Calculated properties

Compound, Case, Method, Remark, "Reaction energy (from the separated reactants to the product, at the best site found) [eV]"
Ge(100) 2×1 with both atoms of every dimer bearing one F, "etch step (*Ge)2GeF2 + Br(g) → (*Ge)GeBrF2 + *Ge• (Br• breaking the Ge-Ge back bond; once the site has reacted with 1 F2), A = 1.28 nm² per surface cell", HSE06-D3(BJ)//r2SCAN+rVV10, not checked against measurements; without the halogen atom's spin-orbit coupling, -1.20